First-principles data

## stannite copper cadmium tin selenide [I-42m], substitutional nickel impurity at the copper site (Ni_Cu), on 1 of 8 sublattice sites
PBEsol results
remark: doubtful
total spin moment per cell: 0.333 μ_B
largest atomic spin magnetic moment: 0.238 μ_B

## dizirconium silicide(001) [I4/mmm], 7.6 Å slab
r²SCAN results
work function: 3.17 eV

## Ag15In4Sn [P4/mmm], neutral missing indium atom (V_In) (site 2 of 2), pure-element reservoirs, 40-atom supercell
r2SCAN+rVV10 results
defect formation enthalpy ΔH_f: 1.00 eV

## Mg4RhNi [I422], neutral oxygen in an interstitial position (O_i), cell size N_atoms = 24
LAK results
near-Fermi-level density of states (DOS, window half-width ≈ 0.4 eV): 0.404 states/eV per atom

## MgScNi(101) [P4/mmm], 9.1 Å slab
HSE06 results
calculated band gap E_g: 0.00 eV

## α-PbO2-type germanium(IV) oxide, substitutional phosphorus impurity at the oxygen site (P_O), on 1 of 16 sublattice sites
MACE-MPA-0 (machine-learned potential) results
substitution energy: 5.85 eV

## Ba3SrMg8 [P3m1], substitutional lanthanum impurity at the barium site (La_Ba) (next to 3 Ba, 12 Mg and 1 Sr), on 1 of 9 sublattice sites
PBEsol results
substitution energy: 0.21 eV

## Ca2PtAu(010) [Amm2], 3.9 Å slab
r²SCAN results
specific surface energy: 0.85 J m⁻²

## AlNbCN [P3m1], neutral native niobium interstitial (Nb_i), pure-element reservoirs, 36-atom supercell
r²SCAN results
remark: doubtful: a reported test of magnetic order or of stability may not show what is said of it
defect formation enthalpy ΔH_f: 2.38 eV

## CsBiSTe [R3m]
HSE06 results
remark: doubtful
reciprocal of the direction-averaged inverse hole effective mass: 0.653 m_0

## WMoS2Te2 [P2/m], sheet, 3 layers
r2SCAN+D3(BJ)-ATM results
remark: doubtful
electron affinity χ: 3.39 eV

## CsFeGaF6(11-20) [P312], 10.8 Å slab
PBEsol results
largest atomic spin magnetic moment: 3.494 μ_B

## Hf4Nb2TiC7 [Imm2]
SG4 results
near-Fermi-level density of states (DOS, window half-width ≈ 0.4 eV): 0.253 states/eV per atom

## Ta3Pd(100) [Cmmm], 8.6 Å slab
r²SCAN results
specific surface energy: 2.74 J m⁻²

## ZrCrGe(10-10) [P-62m], 17.5 Å slab
PBEsol results
magnetic moment: 0.59 μ_B/atom

## stannite Cu2HgSiTe4 [I-42m], (100) surface, 15.2 Å film
LDA results
remark: doubtful: it includes the strain energy of another functional's geometry
specific surface energy: 0.90 J m⁻²

## Ca2ScSbO6 [Fm-3m]
PBEsol results
average electronic part of the relative permittivity: 4.208
static refractive index n(0) averaged over directions: 2.051
optical anisotropy Δn (n_e − n_o): 0.000

## Mg4PtSi2(11-20) [R-3m], 11.0 Å slab
optB88-vdW results
remark: doubtful: it includes the strain energy of another functional's geometry
specific surface energy: 1.10 J m⁻²

## HfTi2V2N5(110) [I4/mmm], 6.3 Å slab
r2SCAN+SOC results
work function: 2.90 eV

## Pt6AuCu5 [Immm]
r²SCAN results
E_form: -0.11 eV per atom

## Sr2Ru3O8(110) [C2/m], 10.8 Å slab
HISS results
remark: doubtful: this k-mesh is coarse for a metal
electron affinity χ: 2.63 eV

## Ca2ScO3, (001)-cut slab, slab thickness ca. 10 Å, Miller indices {110} in the underlying cubic lattice, Mg substitution at the outermost Ca positions
HSE06 results
near-Fermi-level density of states (DOS, window half-width ≈ 0.2 eV): 0.211 states/eV per atom

## Ba2CoNaN [P4/mmm]
HSE06 results
calculated band gap E_g: 0.00 eV

## rutile (titanium(IV) oxide)
r²SCAN results
calculated minimum direct energy gap: 2.211 eV
measured: smallest direct gap = 3.2 eV (rutile)